Simulation summary

otherwise H-covered Si(001)-2×1, band of the Ge-Si stretch of SiH3 bonded to Ge (mixed with the motion of the slab's own bonds; one mode per cell) at the reacting site after the step Si2H6(g) → SiH3* + SiH3* (at neighbouring atoms of two dimers in one row (bare Si and bare Ge)), 2.4 nm² cell
functional: rev-vdW-DF2
remark: the product may have lower forms; less sure, as it couples to atoms that were held
harmonic frequency: 335 cm^-1

α-cristobalite SiO2(101) with 4.9 single silanols per nm², band of the N-C stretch of CH3 bonded to N (mixed with the skeletal bend at Hf bonded to three N and two O; N-C stretch of CH2 bonded to C and N; one mode per cell) at the reacting site after the step O-H* + Hf(NEtMe)4 → O-Hf(NEtMe)3* + HNEtMe, 1.6 nm² cell
functional: r2SCAN+rVV10
remark: such values missed their lab check in r2SCAN+rVV10; the product may have lower forms
harmonic frequency: 1149 cm^-1